First-principles data

crystal; symmetry; system; functional; remark; result
chromium diphosphide (CrP₂); -; (100)-oriented film, ca. 7 Å thick; PBEsol+DMFT; -; computed Eg 0.00 eV
CsRbSr2Cl6; Cmmm; -; r²SCAN; -; electron effective mass 0.43 m₀
TlCdAsBr₆; #149; -; r²SCAN+SOC; -; direction-averaged hole mass mh (harmonic mean) 1.419 m₀
Nb₂V₃W₃; #65; -; r²SCAN; -; compression modulus 228 GPa
Ra₂Sn; #225; (111) facet, 14.7 Å thin film; HSE; -; computed Eg 0.22 eV
V2MoIr; Fm-3m; Sn substituting for V, 1 in 16; BEEF-vdW; -; ΔE_sub 0.93 eV
CsInBr₃; #2; (010) facet, 22.5 Å thin film; HSE; -; "average nearest-neighbor distance ⟨dNN⟩ 2.797 Å; height difference between the highest and lowest nuclei in the film 20.76 Å; shortest interatomic distance 2.553 Å"
Hf₃Ta₄NbC₈; #10; zirconium atom occupying a tantalum lattice site (site 1 of 3), site fraction 1/8; r²SCAN; -; "lattice parameter a 6.428 Å; cell length b 3.208 Å; unit-cell edge length c 9.078 Å; average of the 6 shortest interatomic distances from the doping site 2.286 Å; relative variation of the volume per atom 1.005 %"
PdIn; #221; sodium atom occupying an indium lattice site, site fraction 1/16; GGA-PBEsol; doubtful; ΔE_sub 0.48 eV
Ti₃Rh₆SnGe₂; #71; -; GGA-PBEsol; -; volume per atom 14.3 Å³/atom
Ca₂AuBi; #225; (110) facet, 10.6 Å thin film; GGA-PBEsol; doubtful: the gap is so narrow that the bands may be crossed or inverted; computed Eg 0.10 eV
Rb₂SrSn₂Se₄; #12; -; GW (G0W0@r²SCAN); -; "computed widest DOS gap near the Fermi level EF 1.573 eV; computed E_LUMO − E_HOMO 1.573 eV"
Hf₂ZrN₂; #160; -; TASK; -; computed Eg 0.00 eV
Al₅Si; #189; (10-10) facet, 8.4 Å thin film; HSE12s; -; electronic density of states near the Fermi level (within about 0.2 eV) 0.384 states/eV per atom
VMo4Si10; I4/mmm; As substituting for Si (site 1 of 5), 5% As; r²SCAN+D3(BJ)-ATM+SOC; -; electronic density of states near the Fermi level (within about 0.4 eV) 0.166 states/eV per atom
ordered BeZn₂S₀.₅Se₂.₅; #156; neutral selenium on the sulfur site, 48-atom host supercell, chemical potentials taken from the elemental phases; r²SCAN; -; formation enthalpy 0.43 eV